{"compound": "Tl2CS3", "space_group": "C2/c, #15", "method": "r²SCAN+rVV10", "K/G": 2.46, "longitudinal wave velocity [km s⁻¹]": 2.28, "transverse sound velocity [km s⁻¹]": 1.17, "vm [km s⁻¹]": 1.31, "Debye temperature TD [K]": 136, "minimum phonon thermal conductivity [W/m-K]": 0.31}
{"compound": "KAgO", "space_group": "I4/mmm, #139", "method": "r²SCAN", "K/G": 2.39, "longitudinal wave velocity [km s⁻¹]": 3.56, "transverse sound velocity [km s⁻¹]": 1.85, "vm [km s⁻¹]": 2.07, "Debye temperature TD [K]": 220, "minimum phonon thermal conductivity [W/m-K]": 0.51}
{"compound": "CrRuF6", "space_group": "R-3, #148", "method": "r²SCAN+U", "K/G": 1.29, "longitudinal wave velocity [km s⁻¹]": 4.62, "transverse sound velocity [km s⁻¹]": 2.85, "vm [km s⁻¹]": 3.15, "Debye temperature TD [K]": 410, "minimum phonon thermal conductivity [W/m-K]": 1.1}
{"compound": "MgIr4B4", "space_group": "P42/n, #86", "method": "r²SCAN", "remark": "metallic, and in good metals electrons carry most of the heat", "K/G": 3.57, "longitudinal wave velocity [km s⁻¹]": 5.07, "transverse sound velocity [km s⁻¹]": 2.29, "vm [km s⁻¹]": 2.58, "Debye temperature TD [K]": 331, "minimum phonon thermal conductivity [W/m-K]": 0.99}
{"compound": "Pd3PtIn2Te6", "space_group": "P-3m1", "method": "r²SCAN+rVV10", "remark": "metallic, and in good metals electrons carry most of the heat", "K/G": 2.14, "longitudinal wave velocity [km s⁻¹]": 3.15, "transverse sound velocity [km s⁻¹]": 1.69, "vm [km s⁻¹]": 1.89, "Debye temperature TD [K]": 193, "minimum phonon thermal conductivity [W/m-K]": 0.43}
{"compound": "PtPb3Bi", "space_group": "P42/mnm, #136", "method": "r²SCAN+rVV10", "remark": "metallic, and in good metals electrons carry most of the heat", "K/G": 3.01, "longitudinal wave velocity [km s⁻¹]": 2.55, "transverse sound velocity [km s⁻¹]": 1.22, "vm [km s⁻¹]": 1.38, "Debye temperature TD [K]": 136, "minimum phonon thermal conductivity [W/m-K]": 0.31}
{"compound": "ZrTi5Zn4", "space_group": "P4/mmm, #123", "method": "r²SCAN", "remark": "metallic, and in good metals electrons carry most of the heat", "K/G": 2.03, "longitudinal wave velocity [km s⁻¹]": 5.71, "transverse sound velocity [km s⁻¹]": 3.11, "vm [km s⁻¹]": 3.47, "Debye temperature TD [K]": 407, "minimum phonon thermal conductivity [W/m-K]": 1.0}
{"compound": "Ta3Ge2", "space_group": "P4/mbm", "method": "r²SCAN", "remark": "metallic, and in good metals electrons carry most of the heat", "K/G": 2.11, "longitudinal wave velocity [km s⁻¹]": 4.91, "transverse sound velocity [km s⁻¹]": 2.64, "vm [km s⁻¹]": 2.95, "Debye temperature TD [K]": 345, "minimum phonon thermal conductivity [W/m-K]": 0.88}